Formula	System	Functional	Remark	Result
low-density amorphous InGaZnO₄ (4.75 g/cm³)	Ga atom (bonded to 4 O at 1.81 to 1.87 Å), sample 7, generated by quenching, no defect introduced	DFT (r2SCAN)	such values missed their lab check; a learned potential made the glass	quadrupole coupling C_Q of ⁷¹Ga -12.4 MHz; field-gradient asymmetry η 0.51
gas-phase dissociative electron attachment e⁻ + MoCpMe2 → MoCpMe⁻ + CH3	-	B2GP-PLYP-D3(BJ)//ωB97X-D3(BJ)	not checked against measurements; a ground state's spin is unsure	thermochemical threshold energy at 0 K 1.59 eV
TiN(111) capped by 1 ML O in the next-layer N positions, with one in three O bearing H	reaction O-[C5H13O2Si]* + MoCl5 → O-MoCl4* + [C5H13O2Si]Cl at a full inhibitor layer of trimethoxy(propyl)silane (bound by Si(nPr)(OMe)3 + H* → SiC5H13O2* + CH4O; 1.8 per nm²), surface cell area 1.62 nm²	rev-vdW-DF2//r²SCAN+rVV10	not checked against measurements; the adsorbed precursor is ionized, so this holds only at about one per cell	activation barrier (from the adsorbed state) 2.43 eV
antipolar Pbca HfO₂ co-doped with 3.12% La on the cation sublattice and 1.56% F on the anion sublattice	fully relaxed, single Hf₃₁LaO₆₃F SQS	HSE06 on r²SCAN+rVV10 geometries	not checked against measurements	calculated band gap (counting any defect levels) 5.9 eV